First-principles data

| crystal | space group | case | theory | remark | magnetic moment per atom [μ_B/atom] |
|---|---|---|---|---|---|
| Mn4Mg4Si3Ge | #107 | uniaxial strain ε = +0.5% along [110] | r2SCAN+rVV10 | not the ground state | 0.82 |
| CrF3 | R-3c | - | HISS | - | 0.75 |